When Hf2ZrSnSe8 (space group P3m1) (+1.2% shear strain between [11-20] and [0001]) is calculated with r2SCAN+D3(BJ), the mean distance to the nearest neighbour is 2.682 Å, the shortest distance from Sn to its first shell of neighbours is 2.696 Å and the longest distance from Sn to its first shell of neighbours is 2.701 Å.
We ran HSE on BSiAsN4 (space group R3) (on the lattice of BSiPN4) and found that its mean distance to the nearest neighbour is 1.482 Å and its mean distance from the As site to its 4 nearest neighbours is 1.713 Å.
We ran r²SCAN on SrLa (space group P-3m1) (on the lattice of CaLa) and found that its mean distance to the nearest neighbour is 3.692 Å and its mean distance from the Sr site to its 12 nearest neighbours is 3.937 Å.
When α-Ti (+1.5% biaxial strain in the (10-10) plane, other dimensions held) is calculated with GGA-PBEsol, the mean distance to the nearest neighbour is 2.872 Å, the shortest distance from Ti to its first shell of neighbours is 2.872 Å and the longest distance from Ti to its first shell of neighbours is 2.946 Å.
We ran r²SCAN on GeSi7 (space group P-4m2) (+4.5% biaxial strain in the (001) plane, other dimensions held) and found that its mean distance to the nearest neighbour is 2.434 Å, its shortest distance from Si to its first shell of neighbours is 2.428 Å and its longest distance from Si to its first shell of neighbours is 2.461 Å.
We ran r²SCAN on LaYAuPd (space group F-43m) (on the lattice of LaYIrPd) and found that its mean distance to the nearest neighbour is 3.066 Å and its mean distance from the Au site to its 8 nearest neighbours is 3.066 Å.
We ran r²SCAN on hexagonal BaBr2 (+3% uniaxial strain along [1-100], other dimensions held) and found that its mean distance to the nearest neighbour is 3.340 Å, its shortest distance from Br to its first shell of neighbours is 3.253 Å and its longest distance from Br to its first shell of neighbours is 3.960 Å.
When Hg2MnZnS2Se2 (space group P1) (+3% biaxial strain in the (001) plane, other dimensions held) is calculated with r²SCAN, the mean distance to the nearest neighbour is 2.513 Å, the shortest distance from Zn to its first shell of neighbours is 2.419 Å and the longest distance from Zn to its first shell of neighbours is 2.531 Å.
When Al2Se5 (space group I4/m) (+1% biaxial strain in the (001) plane, other dimensions held) is calculated with r²SCAN, the mean distance to the nearest neighbour is 2.455 Å, the shortest distance from Al to its first shell of neighbours is 2.418 Å and the longest distance from Al to its first shell of neighbours is 2.418 Å.
When RuIrGe2 (space group P4/mmm) (on the lattice of RuNiGe2) is calculated with r²SCAN, the mean distance to the nearest neighbour is 2.568 Å and the mean distance from the Ir site to its 8 nearest neighbours is 2.586 Å.
We ran r²SCAN on Nb10SnPb (space group C2/m) (-2.25% uniaxial strain along [100], other dimensions held) and found that its mean distance to the nearest neighbour is 2.841 Å, its shortest distance from Nb to its first shell of neighbours is 2.830 Å and its longest distance from Nb to its first shell of neighbours is 3.522 Å.
We ran r²SCAN on Ta3Li2 (space group I4/mmm) (on the lattice of Ta3Cu2) and found that its mean distance to the nearest neighbour is 2.683 Å and its mean distance from the Li site to its 14 nearest neighbours is 2.891 Å.
We ran r²SCAN on WPt2Ni (space group I4/mmm) (on the lattice of TaPt2Ni) and found that its mean distance to the nearest neighbour is 2.725 Å and its mean distance from the W site to its 12 nearest neighbours is 2.736 Å.
When NiIr2 (space group P-3m1) (on the lattice of RuIr2) is calculated with r²SCAN, the mean distance to the nearest neighbour is 2.669 Å and the mean distance from the Ni site to its 12 nearest neighbours is 2.686 Å.
When Sn3SSe2Te3 (space group P3m1) (on the lattice of Pt3SSe2Te3) is calculated with rVV10, the mean distance to the nearest neighbour is 2.775 Å and the mean distance from the Sn site to its 6 nearest neighbours is 2.806 Å.
We ran r²SCAN on In6GaP7 (space group R3m) (on the lattice of In6GaAs7) and found that its mean distance to the nearest neighbour is 2.598 Å and its mean distance from the P site to its 4 nearest neighbours is 2.621 Å.